We ran DFT (r2SCAN) on Hf3ZrSe8 (P-42m, tetragonal) and found that its calculated direct band gap is 0.741 eV. We ran WC on Sn2BiTaO6 (Fm-3m, cubic) and found that its calculated direct band gap is 0.688 eV. We ran WC on Na6PbO5 (I4mm, tetragonal) and found that its calculated direct band gap is 1.061 eV. When SnGeSi14 (P-42m, tetragonal) is calculated with hybrid DFT (HSE06), the calculated direct band gap is 0.841 eV. When 2H-tungsten telluride is calculated with DFT (PBEsol), the calculated direct band gap is 0.960 eV. We ran revPBE on Cs3KAg2Sb2 (Pm, monoclinic) (+1.5% equibiaxial strain in (001)) and found that its calculated direct band gap is 1.167 eV. When InAl3O6 (Pm, monoclinic) is calculated with DFT (PBE), the calculated direct band gap is 1.884 eV. When Ag3VO4 (P-1) (+2% biaxial strain in the (001) plane) is calculated with mBJ, the calculated direct band gap is 2.063 eV. We ran HSE06@PBE on calcite lutetium borate (R-3c, rhombohedral) and found that its calculated direct band gap is 7.188 eV. When WMoO6 (Imma, orthorhombic) (-0.5% equibiaxial strain in (100)) is calculated with PBE0@PBE, the calculated direct band gap is 2.396 eV. We ran HSE06@PBE on a sheet of Pb2SSe (isotropic in-plane strain of +0.5%) and found that its calculated direct band gap is 1.787 eV. We ran PBE0@PBE on RbH2PO3Te (Cm, monoclinic) (keeping the KH2PO3Te lattice) and found that its calculated direct band gap is 4.971 eV.